DFT results

According to DFT-r2SCAN, ordered Ba0.2Sr0.8O in P-3m1, No. 164 has a modulus of rigidity (G) of 52 GPa and an elastic modulus (E) of 130 GPa.
According to DFT-r2SCAN, Lu7BiO12 in C2/c, No. 15 has a modulus of rigidity (G) of 69 GPa and an elastic modulus (E) of 180 GPa.
At the DFT-r2SCAN level, Si12C11 in C222 shows a modulus of rigidity (G) of 175 GPa and an elastic modulus (E) of 411 GPa.
According to r2SCAN+rVV10, defect chalcopyrite HgGa2S4 has a modulus of rigidity (G) of 23 GPa and an elastic modulus (E) of 60 GPa.
According to r2SCAN+rVV10, BeAu2O3(OH)F in Cmcm, No. 63 has a modulus of rigidity (G) of 26 GPa and an elastic modulus (E) of 71 GPa.
According to DFT-r2SCAN, Sc2Zr3S9 in C2/m, No. 12 has a modulus of rigidity (G) of 25 GPa and an elastic modulus (E) of 64 GPa.
At the r2SCAN+rVV10 level, ScGeAsO6 in P312, No. 149 shows a modulus of rigidity (G) of 112 GPa and an elastic modulus (E) of 283 GPa.
According to r2SCAN+rVV10, Hf2Be2PbTe2 in Cmmm has a modulus of rigidity (G) of 43 GPa and an elastic modulus (E) of 107 GPa.
At the DFT-r2SCAN level, NbGeAs in P4/nmm, No. 129 shows a modulus of rigidity (G) of 92 GPa and an elastic modulus (E) of 229 GPa.
At the DFT-r2SCAN level, TiMo2Au in P42/mmc, No. 131 shows a modulus of rigidity (G) of 66 GPa and an elastic modulus (E) of 181 GPa.
According to DFT-r2SCAN, BaAl4S7 in Pmn21, No. 31 has a modulus of rigidity (G) of 21 GPa and an elastic modulus (E) of 52 GPa.
According to DFT-r2SCAN, ordered Ga0.5Al0.5P in P-4m2, No. 115 has a modulus of rigidity (G) of 54 GPa and an elastic modulus (E) of 136 GPa.
According to r2SCAN+rVV10, BiSbTe3 in P2/m, No. 10 has a modulus of rigidity (G) of 19 GPa and an elastic modulus (E) of 47 GPa.
At the DFT-r2SCAN level, CaBiMgTaO6 in P21, No. 4 shows a modulus of rigidity (G) of 77 GPa and an elastic modulus (E) of 198 GPa.
According to DFT-r2SCAN, Cs2Ba3Mo3Re2O20 in Cc, No. 9 has a modulus of rigidity (G) of 16 GPa and an elastic modulus (E) of 40 GPa.
According to DFT-r2SCAN, ZrMo3Co3NiSi4 in P1, No. 1 has a modulus of rigidity (G) of 145 GPa and an elastic modulus (E) of 361 GPa.
At the r2SCAN+rVV10 level, TiSe3 in P21/m shows a modulus of rigidity (G) of 23 GPa and an elastic modulus (E) of 57 GPa.
According to DFT-r2SCAN, HfTi4N4 in I4/m, No. 87 has a modulus of rigidity (G) of 140 GPa and an elastic modulus (E) of 352 GPa.
At the DFT-r2SCAN level, Pb3SnO6 in R3, No. 146 shows a modulus of rigidity (G) of 50 GPa and an elastic modulus (E) of 131 GPa.
At the r2SCAN+rVV10 level, Zn3As2S2 in I41/amd, No. 141 shows a modulus of rigidity (G) of 29 GPa and an elastic modulus (E) of 76 GPa.
At the r2SCAN+rVV10 level, Ca4InBi in Pmc21, No. 26 shows a modulus of rigidity (G) of 17 GPa and an elastic modulus (E) of 42 GPa.
At the r2SCAN+U level, VP2O6 in C2/c, No. 15 shows a modulus of rigidity (G) of 41 GPa and an elastic modulus (E) of 102 GPa.
According to DFT-PBEsol, Zr5In2B8 in P-6m2 has a modulus of rigidity (G) of 77 GPa and an elastic modulus (E) of 201 GPa.
At the DFT-r2SCAN level, NbV2Re6N6 in P63/mmc, No. 194 shows a modulus of rigidity (G) of 243 GPa and an elastic modulus (E) of 604 GPa.
According to r2SCAN+rVV10, MgBeC in P4/nmm, No. 129 has a modulus of rigidity (G) of 121 GPa and an elastic modulus (E) of 284 GPa.
According to r2SCAN+rVV10, Sn(SeO3)2 in Pa-3 has a modulus of rigidity (G) of 27 GPa and an elastic modulus (E) of 68 GPa.
At the DFT-r2SCAN level, IrBe2Al in Fm-3m, No. 225 shows a modulus of rigidity (G) of 46 GPa and an elastic modulus (E) of 128 GPa.
According to DFT-r2SCAN, LuScTi4Ni8Pd10 in P4/mmm has a modulus of rigidity (G) of 85 GPa and an elastic modulus (E) of 220 GPa.
According to r2SCAN+U, NiTi11O24 in P2, No. 3 has a modulus of rigidity (G) of 101 GPa and an elastic modulus (E) of 264 GPa.
According to DFT-PBEsol, Sc3RuC4 in Immm, No. 71 has a modulus of rigidity (G) of 121 GPa and an elastic modulus (E) of 301 GPa.
According to DFT-r2SCAN, La2Si3O9 in P63/m, No. 176 has a modulus of rigidity (G) of 32 GPa and an elastic modulus (E) of 81 GPa.
At the r2SCAN+rVV10 level, ordered NaIn0.75Ga0.25GeSe4 in P-4, No. 81 shows a modulus of rigidity (G) of 10 GPa and an elastic modulus (E) of 27 GPa.